DFT results

We ran PBEsol on HSE06 geometries on palladium replacing gallium (Pd_{Ga}) in GaAs (charge 0, spin 3/2, about Td symmetry, nucleus: Pd with 4 As at 2.45 to 2.46 Å, part of the defect and with the most spin) (remark: transition-metal guests' couplings missed their lab check; the ground state is unsure; the orbital term is left out, and may be large) and found that its isotropic ¹⁰⁵Pd hyperfine coupling a is 11.7 MHz and its axial ¹⁰⁵Pd hyperfine coupling b (A∥ = a + 2b) is 0.00 MHz.